DFT-r2SCAN run on monoclinic HfO₂, Sc–Cu defect pair (Sc_Hf–Cuᵢ), in the q = +2 charge state (remark: such values missed their lab check) finished: initial-state O 1s core-level binding-energy shift relative to the perfect crystal, averaged over 2 atoms 1.6 Å from the defect center = 1.60 eV, initial-state O 1s core-level shift ΔEB with respect to the perfect crystal for the atom at 2.0 Å from the defect centre = 0.24 eV, initial-state O 1s core-level shift ΔEB with respect to the perfect crystal for the atom at 2.4 Å from the defect centre = 0.20 eV, initial-state O 1s core-level shift ΔEB with respect to the perfect crystal for the atom at 2.7 Å from the defect centre = 0.29 eV, oxygen 1s initial-state core-level shift (CLS) in binding energy with respect to the pristine crystal, for the one atom with the lower value among 2 inequivalent types 2.8 Å from the center of the defect = 1.75 eV, initial-state O 1s core-level shift (CLS, binding-energy scale) from pristine bulk for one atom in the shell 2.8 Å from the defect center, higher in value of the shell's 2 site classes = 1.81 eV
DFT-r2SCAN run on ordered Hf₀.₅Zr₀.₅O₂ (space group Pc, No. 7), Y–H defect pair (Y_Zr–Hᵢ), polar o-phase, (001) planes stacked Hf/Zr/Hf/Zr, q = -2 (remark: such values missed their lab check) finished: initial-state O 1s core-level shift ΔEB with respect to the perfect crystal for the atom at 5.0 Å from the defect centre = -0.40 eV
DFT-r2SCAN run on monoclinic ZrO₂, Mg–Ti defect pair (Mg_Zr–Ti_Zr), in the q = -2 charge state (remark: such values missed their lab check) finished: oxygen 1s initial-state core-level shift (CLS) in binding energy with respect to the pristine crystal, for the one atom with the highest value among 3 inequivalent types 2.9 Å from the center of the defect = -0.57 eV, initial-state O 1s core-level shift ΔEB with respect to the perfect crystal for the atom at 3.0 Å from the defect centre = -0.55 eV, initial-state O 1s core-level shift ΔEB with respect to the perfect crystal for the atom at 3.2 Å from the defect centre = -0.33 eV, initial-state O 1s core-level shift ΔEB with respect to the perfect crystal for the atom at 3.6 Å from the defect centre = -0.35 eV, initial-state O 1s core-level shift ΔEB with respect to the perfect crystal for the atom at 3.9 Å from the defect centre = -0.78 eV, oxygen 1s initial-state core-level shift (CLS) in binding energy with respect to the pristine crystal, for the one atom with the lower value among 2 inequivalent types 4.1 Å from the center of the defect = -0.78 eV